Calculated properties

| formula | space group | system | functional | result |
|---|---|---|---|---|
| spinel MgRh₂O₄ | Fd3̄m, no. 227 | temperature: 300 | HSE06 | BTE-predicted c-direction phonon thermal conductivity κph at room temperature in HSE06 71.54 W/(m·K) |
| orthorhombic Ca₂ZnN | Cmcm, no. 63 | - | r2SCAN | mean atomic volume 20.4 Å³/atom |